Calculated properties

- O-covered Ir(111) (0.25 ML, fcc sites, 2×2), surface Ir atom (bonded to O and 9 Ir, and to C of the adsorbate; 1.0 Å below the adsorbate-free surface's top heavy atom) beside reacted CoCp(CO)2 (split into C6H5CoO (on Ir) and CO (on Ir)), surface coverage 0.98 nm⁻²: r2SCAN on r2SCAN+rVV10 geometries (remark: other products may be lower) net Bader charge of the iridium atom in the ground state 0.27 e, Bader atomic charge q(Ir) in the core-hole final state, hole charge counted 0.10 e